DFT results

PBE+D3(BJ) gives a sheet of TaWS3Se (C2/m) (1 layer) an electronic DOS in a window of about ±0.2 eV centered on the Fermi energy of 0.492 states/eV per atom. DFT (PBE) gives the wurtzite AlP(101̄0) surface (P6₃mc, hexagonal) (10.0 Å film) an ionization potential of 5.71 eV.